First-principles data

CrPt [Pmma], -2% biaxial strain in the (001) plane; SevenNet-l3i5 (machine-learned potential); energy relative to the unstrained cell: 15.24 meV/atom; mean in-plane stress, positive in tension: -9.093 GPa
AuNb3 [Pm-3n, No. 223], -3% biaxial strain in the (111) plane; MACE-MPA-0 (machine-learned potential); energy relative to the unstrained cell: 24.20 meV/atom; mean in-plane stress, positive in tension: -7.586 GPa
Ni3VTi2 [R-3m, No. 166], -2% uniaxial strain along [1-100]; MEAM (force field); energy relative to the unstrained cell: 3.865 meV/atom; uniaxial stress, positive in tension: -4.503 GPa
Sn2Ir [Fm-3m, No. 225], +1.5% biaxial strain in the (110) plane; PET-MAD-S 1.6 (machine-learned potential); energy relative to the unstrained cell: 4.145 meV/atom; mean in-plane stress, positive in tension: 1.995 GPa
Zr4Co3NiSi4 [Pm], +1.5% shear strain between [010] and [001]; PET-MAD-S 1.6 (machine-learned potential); energy relative to the unstrained cell: 1.056 meV/atom; shear stress: 1.548 GPa
Ga3B3As4Bi2 [P3m1, No. 156], +1.5% uniaxial strain along [11-20]; DFT-r2SCAN; energy relative to the unstrained cell: 1.769 meV/atom; uniaxial stress, positive in tension: 1.907 GPa
atokite (SnPd3), -1% biaxial strain in the (001) plane; DFT (LDA); energy relative to the unstrained cell: 2.245 meV/atom; mean in-plane stress, positive in tension: -2.307 GPa
NbNi8 [I4/mmm], +1.5% biaxial strain in the (100) plane, other dimensions held; SevenNet-l3i5 (machine-learned potential); energy relative to the unstrained cell: 6.683 meV/atom; mean in-plane stress, positive in tension: 6.007 GPa
HgZn4S2Te3 [R3m], +0.5% biaxial strain in the (0001) plane; BEEF-vdW; energy relative to the unstrained cell: 0.226 meV/atom; mean in-plane stress, positive in tension: 0.391 GPa
BaMg2AgSi [I4mm], +2% biaxial strain in the (001) plane; DFT-r2SCAN; energy relative to the unstrained cell: 4.420 meV/atom; mean in-plane stress, positive in tension: 1.450 GPa
pyrite-type stannic oxide [Pa-3, No. 205], +1.12% shear strain between [110] and [001]; DFT-r2SCAN; energy relative to the unstrained cell: 0.534 meV/atom; shear stress: 1.374 GPa
BiIn2Pd4Zr4Sb [I-4, No. 82], +1.5% biaxial strain in the (001) plane, other dimensions held; DFT-PBEsol; energy relative to the unstrained cell: 8.042 meV/atom; mean in-plane stress, positive in tension: 3.931 GPa